First-principles data

According to revPBE, a (010) slab of Nb2WVO8 (space group #35) (6.8 Å film) (remark: not the ground state; doubtful: it includes the strain energy of another functional's geometry) has a surface energy of 0.7 J/m².
At the DFT-PBE level, a (100) slab of ordered AgBr0.5I0.5 (space group #12) (6.4 Å film) (remark: doubtful: the cells may differ in a second way, such as a distortion that only some of them made, so their differences needn't come from the stated change) shows a surface energy of 0.1 J/m².
According to DFT-PBEsol, a (11-20) slab of ordered Hg0.5Zn0.5S0.5Se0.5 (space group #160) (8.1 Å film) has a surface energy of 0.3 J/m².
According to DFT-PBEsol, a (001) slab of FeB-type TiSi (4.9 Å film) (remark: doubtful: it includes the strain energy of another functional's geometry) has a surface energy of 2.6 J/m².
At the DFT-PBEsol level, the (010) surface of TaNbP2 (space group Cm) (6.6 Å film) shows a surface energy of 2.9 J/m².
At the LDA (VWN) level, a (110) slab of fcc Cu (5.0 Å film) (remark: doubtful: it includes the strain energy of another functional's geometry) shows a surface energy of 2.1 J/m². Measurements on Cu (fcc, Fm-3m) find a mean surface energy of 1.7 J/m².
According to r²SCAN+rVV10, a (11-20) slab of ordered In0.8Al0.2P0.6As0.4 (space group #160) (8.3 Å film) (remark: doubtful: it includes the strain energy of another functional's geometry) has a surface energy of 0.8 J/m².
According to DFT (r2SCAN), a (010) slab of TiGeSi (space group #14) (7.3 Å film) (remark: doubtful: it includes the strain energy of another functional's geometry) has a surface energy of 1.9 J/m².
At the MACE-MPA-0 (machine-learned potential) level, a (001) slab of W2Mo (space group #69) (20.2 Å film) shows a surface energy of 3.2 J/m².
At the DFT-PBEsol level, a (010) slab of ordered Mg0.5Zn0.5O (space group #12) (6.0 Å film) shows a surface energy of 1.8 J/m².
According to MACE-MPA-0 (machine-learned potential), a (11-20) slab of Li2AuAlAs2 (space group #160) (8.5 Å film) has a surface energy of 0.3 J/m².
According to DFT (r2SCAN), the (010) surface of RuVO4 (space group P21/c) (7.2 Å film) (remark: doubtful: it includes the strain energy of another functional's geometry) has a surface energy of 1.3 J/m².
According to DFT-PBE, a (100) slab of HfPtGe2 (space group #31) (7.7 Å film) has a surface energy of 1.3 J/m².
At the MACE-MPA-0 (machine-learned potential) level, a (010) slab of OsPtO4 (space group #65) (12.9 Å film) shows a surface energy of 0.7 J/m².
At the MACE-MPA-0+D3(BJ) (machine-learned potential) level, the (001) surface of stishovite (SiO2) (space group P42/mnm) (5.4 Å film) shows a surface energy of 1.2 J/m². In experiments on SiO2 (phase not stated), the mean surface energy is 0.287 J/m².
According to DFT-PBE, a (11-20) slab of ordered CdBeS1.5Te0.5 (space group #156) (9.8 Å film) has a surface energy of -0.2 J/m².